Computed values

Task: estimate the LAK ΔSCF on r²SCAN geometries result for the metal atom (of those within 4 Å) whose 1s level changes most at an O vacancy (charge +2) in amorphous InGaZnO4 of low density (5.24 g/cm³) (remark: not checked against measurements; a learned potential made the glass; without the cell's charged background, about 0.2 eV higher per unit of positive charge; some sites aren't minima in HSE06; some sites include a lasting rearrangement of the glass).
Answer: core-level In 3d binding-energy shift (relative to its element's mean in the defect-free film, mean over 5 sites where that is In) 0.65 eV, core-level In 3d binding-energy shift (relative to its element's mean in the defect-free film, lowest of 5 sites where that is In) 0.31 eV and core-level In 3d binding-energy shift (relative to its element's mean in the defect-free film, highest of 5 sites where that is In) 1.17 eV